Calculated properties

compound & symmetry & case & method & remark & result \\
\hline
β-Si$_3$N$_4$(0001) slab carrying 6.0 OH and 6.0 NH surface groups per nm² & - & reaction N-H* + Hf(OtBu)4 → N-Hf(OtBu)3* + tBuOH (Hf(OtBu)4 = tetrakis(tert-butoxo)hafnium), at a gas pressure of 10 Pa, in a 1.50 nm² simulation cell & transition-state theory on ωB97M-V//r2SCAN+rVV10 & r2SCAN+rVV10 missed its lab check on sticking probabilities; a higher saddle may lie on the way; the slab has a lower form; with estimated vibrations & log10 of the rate constant from the adsorbed state in s⁻¹ at 250 °C -5.1 \\
α-cristobalite SiO$_2$(101) surface with 4.9 single silanol groups per nm² & - & C atom (in C7H12NOZr; bonded to 3 H and N; one of 2 alike) of the adsorbed product of the step O-Zr(C5H5)(NMe2)2* + H2O → O-Zr(C5H5)(NMe2)(OH)* + HNMe2 (earlier: ZrCp(NMe2)3 binds at O-H and loses NMe2 as HNMe2), θ = 0.61 nm⁻² & HSE06 ΔSCF on r2SCAN+rVV10 geometries & not checked against measurements; the product may have lower forms & shift in C 1s binding energy from that of C bonded to 3 H and N in tris(dimethylamido)cyclopentadienylzirconium vapour 0.21 eV \\
Al$_3$Sc & Pm$\bar{3}$m, No. 221 & freestanding 0.61-nm-thick (100)-oriented thin film, 3-atomic-layer slab, Al termination on both surfaces, ordered H overlayer adsorbed on the upper one at a coverage of 6 atoms/nm², 300 K, current ∥ [011] & RPBE on rescaled r2SCAN geometries & not checked against measurements & ballistic-limit G/W (chemical potential shift Δμ = -0.2 eV) 5.71 G₀/nm; ballistic-limit G/W (chemical potential shift Δμ = -0.1 eV) 5.53 G₀/nm; ballistic-limit G/W (chemical potential shift Δμ = +0.1 eV) 5.20 G₀/nm; ballistic-limit G/W (chemical potential shift Δμ = +0.2 eV) 4.62 G₀/nm \\
fluorinated m-HfO$_2$($\bar{1}$11) with 18.3 F/nm² & - & reaction Hf* + 4 F* + 2 Hacnac(g) → Hf vacancy + HfF2(acnac)2(g) + 2 HF(g) (acnac = 4-iminopent-2-en-2-olate) at a top Hf atom (originally bonded to already come out onto the surface, 6.3 Å from its site, and has 6 F), rebuilt surface geometry, in-plane cell area 1.31 nm² & rev-vdW-DF2//r2SCAN+rVV10 & r2SCAN+rVV10 missed its lab check on which materials etch; the surface has many rebuilt forms, and lower ones may exist; the surface is metastable, as it has a lower form & overall reaction energy per atom removed 2.19 eV \\
bare (111) facet of Cu$_2$O & - & ligand transfer O* + SO2Cl2 → O-SO2Cl* + Cl*, which hands Cl to a top Cu atom (originally bonded to 1 O), 1.24 nm² surface cell & r2SCAN+rVV10 & - & bond distance of the new Cl–Cu bond in the final state 2.10 Å; bond distance of the new S–O bond in the final state 1.45 Å \\
amorphous InGaZnO4 (cooled at 270 K/ps) & - & O atom (bonded to 2 In and 2 Zn; 3.48 Å from the defect) at interstitial H (charge +1; as a hydroxyl; nearest metals Ga at 2.5 Å, Zn at 2.5 Å, Ga at 2.7 Å, Ga at 3.4 Å and In at 3.4 Å) & LAK on r2SCAN geometries & such values missed their lab check; a learned potential made the glass & ¹⁷O quadrupolar coupling constant C_Q -1.89 MHz \\
rutile (O$_2$Ti) & - & Ga on the Ti site (Ga$_{\mathrm{Ti}}$) & DFT (r2SCAN) & - & number of unpaired electrons in the +1 charge state 0.0; number of unpaired electrons in the 0 charge state 1; number of unpaired electrons in the -1 charge state 0.0 \\
180° domain boundary on (11$\bar{2}$0) in wurtzite CdS & - & {11-20} inversion domain boundary, biaxially strained by +3% in the plane normal to [0001] & HSE06 on r2SCAN+rVV10 geometries & not checked against measurements & domain wall energy per unit area 85.7 mJ/m²; areal energy barrier for rigid domain-wall motion by one step 71.8 mJ/m² \\
Ru(cyclo[CCH2CH2CHCHCH2CH2CH]) adsorbed on Ru(0001) & - & - & optB88-vdW//rev-vdW-DF2 & the same calculation in rev-vdW-DF2 missed its lab check & formation energy w.r.t. Ru(s) + CH$_4$(g) + H$_2$(g) 7.44 eV \\
gas-phase reaction Al(dmap)I2 → Al(CH3N(CH2)CH2CH(CH3)O)I + HI & - & dmap: 1-dimethylamino-2-propoxide & r2SCAN-D4//PBE0-D3(BJ) & the same calculation in ωB97M-V missed its lab check on main-group barriers; the saddle lies below the separated products; a bond opens before this saddle, over an unknown barrier & activation enthalpy at 298 K (one step) 255.7 kJ/mol \\
bare Ir(111) & - & Cl atom (in BCl2; bonded to B) of reacted BCl3 (split into BCl2 (on Ir) and Cl (on Ir)), coverage 0.98 per nm² & r2SCAN ΔSCF on r2SCAN+rVV10 geometries & not checked against measurements; other products may be lower & Cl 2p3/2 binding energy shift relative to Cl bonded to B in gas-phase BCl$_3$ (work function of the adsorbate-free surface added) -2.14 eV; initial-state term of ΔE$_B$(Cl 2p3/2) relative to Cl attached to B in BCl$_3$ gas, after adding the work function Φ of the adsorbate-free surface 0.20 eV; Cl 2p3/2 core-level shift minus its initial-state part, both relative to Cl bonded to B in gas-phase BCl$_3$ and with the adsorbate-free surface work function added -2.34 eV \\
polar o-phase (Pca21) HfO$_2$ (001) film with 6 layers of metal ions and vacuum on both sides & - & polar axis c, 1×2 cell, with 2 × (OH⁻ added on the positive face and H⁺ added on the negative face), doped with 1 Ta for Hf and 1 N for O per 52 Å² cell, dopants in the outermost cation layer at the polarization's positive face & PBEsol on r2SCAN+rVV10 geometries & not checked against measurements; includes a lasting rearrangement of the host & solution energy (taking up monoclinic TaON and giving off monoclinic HfO2) -0.591 eV per Ta \\